{"compound": "Rb₂NaKH₄", "space_group": "Cmmm", "method": "PBEsol", "shear modulus (Hill average) [GPa]": 9.19, "Young's modulus (Hill average) [GPa]": 22.63, "Poisson's ratio (Hill average)": 0.231, "longitudinal speed of sound in a polycrystal [km/s]": 3.454, "transverse speed of sound in a polycrystal [km/s]": 2.043}
{"compound": "SrZrPt2", "space_group": "P4/mmm", "method": "PET-OMat-S (machine-learned potential)", "shear modulus (Hill average) [GPa]": 33.07, "Young's modulus (Hill average) [GPa]": 87.77, "elastic constant C11 [GPa]": 136.0, "elastic constant C12 [GPa]": 80.26, "elastic constant C13 [GPa]": 48.12, "elastic constant C33 [GPa]": 139.6}
{"compound": "Ti₄Pt₄GeSi₃", "space_group": "I4̄2m", "method": "PET-OMAD-S (machine-learned potential)", "shear modulus (Hill average) [GPa]": 66.41, "Young's modulus (Hill average) [GPa]": 176.3, "elastic constant C11 [GPa]": 231.3, "elastic constant C12 [GPa]": 139.2, "elastic constant C13 [GPa]": 139.2, "elastic constant C33 [GPa]": 231.6}
{"compound": "Mo₆PtGa", "space_group": "Pm3̄", "method": "PBEsol", "shear modulus (Hill average) [GPa]": 123.4, "Young's modulus (Hill average) [GPa]": 321.1, "elastic constant C11 [GPa]": 508.6, "elastic constant C12 [GPa]": 150.2, "elastic constant C44 [GPa]": 95.71, "Poisson's ratio (Hill average)": 0.301}
{"compound": "InGa₆Sb₇", "space_group": "I4̄m2", "method": "PBEsol", "shear modulus (Hill average) [GPa]": 28.20, "Young's modulus (Hill average) [GPa]": 71.12, "elastic constant C11 [GPa]": 91.44, "elastic constant C12 [GPa]": 20.82, "elastic constant C13 [GPa]": 36.50, "elastic constant C33 [GPa]": 75.68}
{"compound": "Nb₂CuC", "space_group": "R3̄m", "method": "SevenNet-0 (machine-learned potential)", "shear modulus (Hill average) [GPa]": 51.30, "Young's modulus (Hill average) [GPa]": 136.8, "elastic constant C11 [GPa]": 209.9, "elastic constant C12 [GPa]": 87.38, "elastic constant C13 [GPa]": 107.7, "elastic constant C33 [GPa]": 210.3}
{"compound": "MoTaC2", "space_group": "P63/mmc", "method": "PET-OMat-S (machine-learned potential)", "shear modulus (Hill average) [GPa]": 185.7, "Young's modulus (Hill average) [GPa]": 467.2, "elastic constant C11 [GPa]": 535.7, "elastic constant C12 [GPa]": 161.6, "elastic constant C13 [GPa]": 211.7, "elastic constant C33 [GPa]": 684.1}
{"compound": "Y₄AsN₃", "space_group": "Pm3̄m", "method": "vdW-DF2", "shear modulus (Hill average) [GPa]": 84.42, "Young's modulus (Hill average) [GPa]": 202.0, "highest zone-centre vibration of the computed cell [cm⁻¹]": 333.7, "Poisson's ratio (Hill average)": 0.197, "longitudinal speed of sound in a polycrystal [km/s]": 6.484, "transverse speed of sound in a polycrystal [km/s]": 3.985}
{"compound": "Ta2W2Ti", "space_group": "C2/m", "method": "PET-MAD-S 1.6 (machine-learned potential)", "shear modulus (Hill average) [GPa]": 55.04, "Young's modulus (Hill average) [GPa]": 148.2, "Poisson's ratio (Hill average)": 0.346, "longitudinal speed of sound in a polycrystal [km/s]": 3.911, "transverse speed of sound in a polycrystal [km/s]": 1.898, "elastic Debye temperature [K]": 247.4}
{"compound": "Ta₇Ir", "space_group": "I4/mmm", "method": "SevenNet-0 (machine-learned potential)", "shear modulus (Hill average) [GPa]": 22.53, "Young's modulus (Hill average) [GPa]": 65.32, "elastic constant C11 [GPa]": 242.2, "elastic constant C12 [GPa]": 201.4, "elastic constant C13 [GPa]": 200.3, "elastic constant C33 [GPa]": 248.9}
{"compound": "Rb₂CaBr₂I₂", "space_group": "I4/mmm", "method": "rev-vdW-DF2", "shear modulus (Hill average) [GPa]": 5.05, "Young's modulus (Hill average) [GPa]": 13.69, "elastic constant C11 [GPa]": 36.77, "elastic constant C12 [GPa]": 6.51, "elastic constant C13 [GPa]": 6.81, "elastic constant C33 [GPa]": 29.36}
{"compound": "Cd₃Hg₃Se₂Te₂S₂", "space_group": "Cm", "method": "PET-OMAD-S (machine-learned potential)", "shear modulus (Hill average) [GPa]": 13.65, "Young's modulus (Hill average) [GPa]": 37.44, "highest zone-centre vibration of the computed cell [cm⁻¹]": 266.5, "energy of mixing from Cd3Hg3Se2Te4 and Cd3Hg3Se2S4 in the Cm structure [meV/atom]": 10.30, "Poisson's ratio (Hill average)": 0.371, "longitudinal speed of sound in a polycrystal [km/s]": 3.143}
{"compound": "InAl₄Sb₄P", "space_group": "Cm", "method": "PBEsol", "shear modulus (Hill average) [GPa]": 29.21, "Young's modulus (Hill average) [GPa]": 74.62, "highest zone-centre vibration of the computed cell [cm⁻¹]": 391.9, "energy of mixing from InAl4Sb5 and InAl4P5 in the Cm structure [meV/atom]": 22.40, "Poisson's ratio (Hill average)": 0.277, "Vickers hardness (empirical estimate) [GPa]": 4.411}
{"compound": "CsBe₂Cl₅", "space_group": "C2", "method": "PBEsol", "shear modulus (Hill average) [GPa]": 8.50, "Young's modulus (Hill average) [GPa]": 20.69, "Poisson's ratio (Hill average)": 0.217, "longitudinal speed of sound in a polycrystal [km/s]": 2.945, "transverse speed of sound in a polycrystal [km/s]": 1.770, "elastic Debye temperature [K]": 199.1}
{"compound": "BaSc₂ZnSe₅", "space_group": "I4/mcm", "method": "PET-MAD-S 1.6 (machine-learned potential)", "shear modulus (Hill average) [GPa]": 31.50, "Young's modulus (Hill average) [GPa]": 81.16, "elastic constant C11 [GPa]": 92.52, "elastic constant C12 [GPa]": 52.33, "elastic constant C13 [GPa]": 38.19, "elastic constant C33 [GPa]": 136.2}
{"compound": "BaLaZn₂Ga₂", "space_group": "P3̄m1", "method": "SevenNet-l3i5 (machine-learned potential)", "shear modulus (Hill average) [GPa]": 14.27, "Young's modulus (Hill average) [GPa]": 38.47, "elastic constant C11 [GPa]": 76.70, "elastic constant C12 [GPa]": 31.07, "elastic constant C13 [GPa]": 32.55, "elastic constant C33 [GPa]": 46.09}